First-principles data

a single Si vacancy in the near-interface region of SiO2 on (111)-oriented Si (d = 3.8 Å into Si from interface 2, 4 bonded Si neighbours) was studied in hybrid DFT (HSE06) (remark: one site in one model; this method missed its lab check), where its 29Si isotropic hyperfine interaction at the main spin-bearing atom, charge state +1 equals -205.9 MHz.

Within hybrid DFT (HSE06), an O vacancy near the interface of SiO2 on Si3N4 (model 2) (3.2 Å deep in the a-SiO2 layer measured from interface 1, bonded to 2 Si) (remark: one site in one model; this method missed its lab check) is found to have a 29Si isotropic hyperfine interaction at the main spin-bearing atom, charge state +1 of -494.7 MHz.

Within hybrid DFT (HSE06), an O vacancy near the interface of nitrided SiO2 on 4H-SiC(11-20) (5.3 Å deep in the a-SiO2 layer measured from interface 1, bonded to 2 Si) (remark: one site in one model; this method missed its lab check) is found to have a 29Si isotropic hyperfine interaction at the main spin-bearing atom, charge state +1 of -1153.7 MHz.

Within hybrid DFT (HSE06), a Si dangling bond (backed by two Si and one O) with added O near the interface of SiO2 on Si0.75Ge0.25(001) strained to Si (0.8 Å into the Si0.75Ge0.25 from interface 2) (remark: one site in one model; the passivant also bonds to other atoms; this method missed its lab check) is found to have a 29Si isotropic hyperfine interaction at the main spin-bearing atom, charge state 0 of -148.9 MHz.